Simulation summary

HSE12 predicts that the As2Cs2In2O (010) surface (C2/m, No. 12) (10.8 Å slab) (remark: doubtful: it includes the strain energy of another functional's geometry) has a specific surface energy of 0.4 J m⁻².